Within DFT-r2SCAN, tetragonal BaZn2InSn [P4/nmm, tetragonal] is found to have a plasma frequency of 4.45 eV, a rms Fermi velocity of 7.51 ×10⁵ m/s, a resistivity times mean free path of 20.4 ×10⁻¹⁶ Ω m², a lowest plasma frequency of 2.71 eV, a highest plasma frequency of 5.11 eV and a resistivity times mean free path along best axis of 16.2 ×10⁻¹⁶ Ω m².
Within r²SCAN+rVV10, monoclinic Rb2NaBr3 [C2/c, monoclinic] is found to have an electron density of states mass of 0.37 m_e, an effective density of conduction states at 300 K of 5.7e+18 per cm³, a distance to the next conduction band of 1.35 eV, a hole mass of 3.6 m_e, a hole density of states mass of 3.7 m_e and an effective density of valence states at 300 K of 1.8e+20 per cm³.
Cu4ZnS4 [I-42m] was studied in DFT-r2SCAN, where its field gradient Vzz (Zn) equals -0.03 ×10²¹ V/m², its field gradient Vzz (S) equals 4.50 ×10²¹ V/m², its field gradient's asymmetry (S) equals 0.02, its quadrupole coupling size (S) equals 7.55 MHz and its highest NQR line (S) equals 3.78 MHz.
Within r²SCAN+rVV10, orthorhombic LaAg2Bi2 [Cmcm, orthorhombic] is found to have an absorption of a small sphere in water (400 to 700 nm) of 15 μm²/μm³ and an absorption of a small sphere in water (700 to 1350 nm) of 6.7 μm²/μm³.